Simulation summary

otherwise unpassivated Si(001)-(2×1) with Ge in the topmost layer, reaction SiH2CH3* → SiH(CH3)* + H* (decomposition of an adsorbed fragment; the group's H moves to a surface Ge atom that is three or more bonds from its site, and its Si atom bonds to a surface Ge atom that is two bonds from its site) at the two atoms of one dimer (Ge-SiH2CH3 and Ge-H), 2.36 nm² simulation cell
functional: RPBE//r²SCAN+rVV10
remark: r2SCAN+rVV10 missed its lab check on barriers; a state with two lone dangling bonds may have a lower, spin-polarized form; the saddle may be that of another motion
forward activation energy: 1.54 eV
barrier for the reverse reaction: 1.03 eV

GaMe3 adsorbed on amorphous SiO2 with 2.1 OSiMe3 and 2.1 OH per nm², intact molecule, surface coverage 0.69 nm^-2
functional: RPBE-D3//r²SCAN+rVV10
remark: not checked against measurements; distant slab atoms move, so it may depend on the cell's size; one small patch, and a learned potential made the glass; the surface is metastable, as it has a lower form
adsorption energy, defined as E(adsorbate/surface) − E(surface) − E(free adsorbate): -0.63 eV

SiBCN (amorphous, 8 at% H, model formula Si28B24N54C8H10), reaction B-C + H2 → B-H + H-C of one molecule with one B-C bond, at one 1.57 Å bond picked as typical, with the attacked B bonded to 2 N and 1 C, and the leaving C to 2 B and 2 Si at angles of 108°, 113° and 114° to the bond, at the transition state
functional: r²SCAN+rVV10
remark: the glass is a bond-switching model; other bonds change too
net charge on the attacked B by Bader partitioning: 2.11 e
net atomic charge of the leaving C from Bader analysis: -2.31 e
Bader charge of the molecule's attacking hydrogen: -0.39 e
Bader effective charge of the H atom that undergoes transfer: 0.01 e

aqueous oxidation of the Si-H bond of Si(SiH3)2F-H (a cluster model of silicon) by H2O2 with HF, microsolvated by 3 additional waters, 1 M etchant with its components preassociated, oxidation in a single step
functional: B3LYP-D4/C-PCM
remark: this method missed its lab check
Gibbs free energy rise ΔG (25 °C, between the two barrier-defining points of ωB97M-V): 89.4 kJ mol⁻¹